Simulation summary

Q: What does PBEsol give for YPdBi2 (P4/nmm)?
A: The DOS near E_F (about ±0.2 eV) is 0.548 states/eV per atom.

Q: What does LDA+SOC give for a (11-20)-oriented slab of As1 Ba1 Ge1 (~9 Å thick, outermost As replaced by Sb)?
A: The DOS near E_F (about ±0.2 eV) is 0.383 states/eV per atom.